First-principles data

According to r²SCAN molecular dynamics, the recoil ejection of N from the surface of bare cubic TaN(100) (individual trajectory of nitrogen recoiling perpendicularly outward from the very top of the slab, initial kinetic energy 7.99 eV, 5 N–Ta bonds to the surface, 0 K, 0.77 nm² cell) has a m(N) within the atomic spheres at t = 5.21 fs of 0.01 Bohr magnetons, a m(N) within the atomic spheres at t = 10.87 fs of 0.01 Bohr magnetons, a m(N) within the atomic spheres at t = 16.46 fs of 0.07 Bohr magnetons, a m(N) within the atomic spheres at t = 25.55 fs of 1.26 Bohr magnetons, a m(N) within the atomic spheres at t = 38.98 fs of 1.63 Bohr magnetons and a m(N) within the atomic spheres at t = 55.73 fs of 1.77 Bohr magnetons.